{"compound": "LaMg5Sn2", "space_group": "Immm", "method": "r2SCAN", "unscreened Drude plasma energy [eV]": 3.28, "smallest principal value of unscreened ħω_p [eV]": 2.06, "first (lowest) plasmon energy [eV]": 11.70, "plasmonic figure of merit −ε′/ε″ at 633 nm": 0.07, "fraction of incident sunlight absorbed by an opaque specimen [%]": 39, "visible light transmittance of a 10 nm film [%]": 21}
{"compound": "CaCu2Ge2Mg2", "space_group": "R-3m, #166", "method": "r2SCAN", "real part ε_1 of the complex permittivity for 633 nm light": 13, "imaginary dielectric function ε_2(633 nm)": 15}